[r²SCAN+rVV10] CaSc2I6 [#149]: largest site-resolved magnetic moment = 0.44 μ_B, saturation magnetic polarisation J_s = 0.00 T
[r²SCAN+rVV10] VOBr2 [Immm]: largest site-resolved magnetic moment = 0.80 μ_B, saturation magnetic polarisation J_s = 0.00 T, energy of the lowest non-ferromagnetic order relative to the ferromagnetic state = -1 meV per magnetic atom
[DFT-r2SCAN] Cu2InCrS4 [#8]: largest site-resolved magnetic moment = 2.80 μ_B, saturation magnetic polarisation J_s = 0.00 T, energy of the lowest non-ferromagnetic order relative to the ferromagnetic state = -7 meV per magnetic atom
[DFT-r2SCAN] Li4FeSb2 [P4222]: largest site-resolved magnetic moment = 3.11 μ_B, saturation magnetic polarisation J_s = 0.00 T, energy of the lowest non-ferromagnetic order relative to the ferromagnetic state = -138 meV per magnetic atom
[DFT-r2SCAN] CaMn2Pt3 [#191]: largest site-resolved magnetic moment = 3.95 μ_B, saturation magnetic polarisation J_s = 0.00 T, spin polarization ratio at the Fermi energy (absolute value) = 0.0 %, energy of the lowest non-ferromagnetic order relative to the ferromagnetic state = -14 meV per magnetic atom
[DFT-r2SCAN] Cr2Ti2CN3 [#123]: largest site-resolved magnetic moment = 2.10 μ_B, saturation magnetic polarisation J_s = 0.00 T, spin polarization ratio at the Fermi energy (absolute value) = 0.0 %, energy of the lowest non-ferromagnetic order relative to the ferromagnetic state = -33.1 meV per magnetic atom
[r²SCAN+rVV10] NbVO2Br4 [#5]: largest site-resolved magnetic moment = 0.67 μ_B, saturation magnetic polarisation J_s = 0.00 T
[DFT-r2SCAN] Zr4TiTc4 [#139] (remark: the magnetic order is undecided): largest site-resolved magnetic moment = 0.22 μ_B, saturation magnetic polarisation J_s = 0.00 T, spin polarization ratio at the Fermi energy (absolute value) = 0.0 %, energy of the lowest non-ferromagnetic order relative to the ferromagnetic state = -1.7 meV per magnetic atom